r²SCAN gives C3 Ta2 Ti1 (space group #71) an energy of formation of -0.8 eV/atom.
r²SCAN+rVV10 gives K1 O3 S2 (space group #9) a depth of the self-trapped hole's level of 2.04 eV and a hole self-trapping energy of 0.93 eV.
r²SCAN predicts that the (100) facet of O6 Pt1 Sr2 Ti1 (space group #87) has a surface energy of 1.4 J/m2.
r²SCAN predicts that Cu2MgSiSe3S (space group Pmn21) has a volume of 21 Å³/atom.
r²SCAN gives Mo1 O4 Sc1 (space group #12) a shear modulus of 90 GPa and a Young's modulus of 235 GPa.
r²SCAN+rVV10 predicts that As1 In1 Si1 (space group #44) has a density of 4.80 g/cm³, an energy above competing phases of 93 meV/atom and a cohesive energy of 3.66 eV/atom.
As measured, CuZn (Pm-3m) has a shear modulus of 36.9 GPa (298 K, Hill average of single-crystal elastic constants, ultrasonic). As measured, CuZn (bcc) has a Young's modulus of 98.067 GPa (polycrystal). r²SCAN gives B2 CuZn a shear modulus of 40 GPa and a Young's modulus of 110 GPa.
r²SCAN gives In1 Sr1 Y1 (space group #194) a net moment of 0.0 μB/atom.
HSEsol gives Ge8 O1 Sb15 Zn8 (space group #5) a volume of 26 Å³/atom.
r²SCAN+rVV10 gives the (011) facet of Sr1 Te4 Y2 (space group #10) a surface energy of 0.6 J/m2.
r²SCAN gives SrPbS2 (space group P4/nmm) a net moment of 0.0 μB/atom.
r²SCAN+rVV10 predicts that the (001) facet of Ag2 Hg1 Se2 (space group #14) has a surface energy of 0.6 J/m2.